formula  case  method  remark  result
otherwise hydrogen-terminated Si(110) surface  gain peak (mostly the Si-H stretch of SiH bonded to Si) in the infrared difference spectrum (after less before, reacting groups only, field normal to the surface, 20 cm-1 line width) of the step SiH3* → SiH* + H2(g) (at two bonded surface atoms (Si-SiH3 and Si-H)), computational cell 1.3 nm² in area  r2SCAN+rVV10  the product may have lower forms  harmonic vibrational frequency 2021 cm^-1
hydroxylated α-cristobalite SiO$_{2}$(101) (single silanols, 4.9 OH/nm²)  band of the rock of CH3 bonded to N (the 3rd highest in wavenumber of 3 such; 2 modes per cell) at the reacting site after the step O-Hf(C5H5)(NMe2)2* → O-HfH(C5H5)(NMe2)* + MeN=CH2 (earlier: HfCp(NMe2)3 binds at O-H and loses NMe2 as HNMe2), computational cell 1.6 nm² in area  rev-vdW-DF2  such values missed their lab check in r2SCAN+rVV10; the product may have lower forms  intensity-weighted average harmonic wavenumber 1046 cm^-1